First-principles data

[r2SCAN on HSE06 geometries] ferroelectric orthorhombic HfO2, H_i-Ti_Hf, q = -3, S = 1, approximate C1 symmetry (remark: the electron may be partly the host's own): net spin on all the H atoms = 0.02 electrons, net spin on all the Hf atoms = 0.13 electrons, net spin on all the O atoms = 0.24 electrons, net spin on all the Ti atoms = 1.61 electrons
[HSE06] O4SiZr (No. 141), H_i-La_Zr, +1 charge state, S = 1/2, symmetry close to C1 (remark: this charge is never the stable one): net spin on all the H atoms = 0.00 electrons, net spin on all the La atoms = 0.01 electrons, net spin on all the O atoms = 1.03 electrons, net spin on all the Si atoms = -0.01 electrons, net spin on all the Zr atoms = -0.02 electrons
[HSE06] ordered Hf0.5Zr0.5O2 (No. 7), H_i-La_Hf, polar orthorhombic phase, alternating Hf/Zr (001) layers, charge state -1, S = 1/2, approximately C1 symmetry (remark: this charge is never the stable one): net spin on all the H atoms = 0.24 electrons, net spin on all the Hf atoms = 0.06 electrons, net spin on all the La atoms = 0.04 electrons, net spin on all the O atoms = 0.27 electrons, net spin on all the Zr atoms = 0.39 electrons